We ran r2SCAN+rVV10 on GaCl3 adsorbed on amorphous Al2O3 with 7.2 OH per nm² (1.11 nm² cell) (remark: includes a surface proton's move; one patch of a glass that a learned potential made; the slab has a lower form) and found that its shortest distance from the molecule's Ga to the surface's O is 1.90 Å, its shortest distance from the molecule's Cl to the surface's H is 2.38 Å, its elongation of the molecule's most stretched Ga-Cl bond on adsorption is 4 % and its net Bader charge of the adsorbed molecule is -0.12 e.
We ran r2SCAN+rVV10 on trimethylgallium adsorbed on a-SiO2 (4.1 OH/nm²) (1.45 nm² supercell) (remark: one patch of a glass that a learned potential made; the slab has a lower form) and found that its shortest distance from the molecule's Ga to the surface's O is 2.28 Å and its net Bader charge of the adsorbed molecule is 0.02 e.